DFT results

crystal  space group  method  result
Rb<sub>3</sub>Ni<sub>2</sub>Cl<sub>8</sub> (rubidium nickel chloride)  C2, #5  r2SCAN+U+rVV10  principal component of the electric field gradient at the nickel site -3.57 ×10²¹ V/m²; EFG asymmetry (Ni) 0.34; absolute value of the nuclear quadrupole coupling constant of nickel 14.0 MHz; max. NQR freq. (Ni) 7.12 MHz
C13H15CdI2N5  P-1  r2SCAN+rVV10  shortest C–H distance 1.08 Å; nearest-neighbour N–N distance 1.30 Å; shortest C–N distance 1.33 Å; nearest-neighbour C–C distance 1.36 Å; shortest Cd–N distance 2.25 Å; shortest Cd–I distance 2.73 Å
GaRhF<sub>6</sub> (gallium rhodium fluoride)  R-3, #148  DFT (r2SCAN)  mean atoms-in-molecules (AIM) basin volume for Ga 6.4 Å3; mean atoms-in-molecules (AIM) basin volume for Rh 11.7 Å3; mean atoms-in-molecules (AIM) basin volume for F 12.4 Å3
AgBiF<sub>5</sub> (silver bismuth fluoride)  C2/c, #15  DFT (r2SCAN)  shortest Ag–F distance 2.08 Å; shortest Bi–F distance 2.21 Å
Ba5Ir2  C2/c  DFT (r2SCAN)  bulk modulus B 21 GPa
CoW<sub>3</sub>P<sub>6</sub>O<sub>24</sub>  R3, #146  r2SCAN+U  mean atoms-in-molecules (AIM) basin volume for Co 9.0 Å3; mean atoms-in-molecules (AIM) basin volume for W 9.2 Å3; mean atoms-in-molecules (AIM) basin volume for P 2.8 Å3; mean atoms-in-molecules (AIM) basin volume for O 16.1 Å3
Cs<sub>2</sub>LiGa<sub>3</sub>F<sub>12</sub> (cesium lithium gallium fluoride)  R-3m, #166  DFT (r2SCAN)  mean atoms-in-molecules (AIM) basin volume for Cs 36.4 Å3; mean atoms-in-molecules (AIM) basin volume for Li 3.0 Å3; mean atoms-in-molecules (AIM) basin volume for Ga 6.4 Å3; mean atoms-in-molecules (AIM) basin volume for F 14.2 Å3
Hf<sub>2</sub>GeAs  R-3m, #166  DFT (r2SCAN)  density of states at the Fermi energy 0.38 per eV per atom
CdBe<sub>2</sub>Se<sub>3</sub> (cadmium beryllium selenide)  Fdd2, #43  r2SCAN shifted to the HSE06 gap  photon energy hν at the 1 per micron onset of direct absorption 3.42 eV; calculated blueshift of the absorption onset from the bandgap 0.07 eV; photon energy hν at the 10 per micron onset of direct absorption 4.18 eV; 589 nm absorption coefficient due to k-conserving transitions 0.00 per μm; ideal solar cell efficiency for a 0.5 μm thick absorber with direct absorption only 1.6 %
C<sub>16</sub>H<sub>16</sub>ClNO<sub>4</sub>  Cc, #9  r2SCAN+rVV10  b-axis hole effective mass 11 mₑ; effective mass of holes at 10° to the a-axis 15 mₑ; hole effective mass at 10° from the c* axis 20 mₑ
Zr2Ru12Si7  P-6  DFT (r2SCAN)  shortest Ru–Si distance 2.29 Å; shortest Zr–Si distance 2.96 Å
NiCaIO<sub>6</sub>  P312, #149  DFT (r2SCAN)  net magnetization 0.11 μB/atom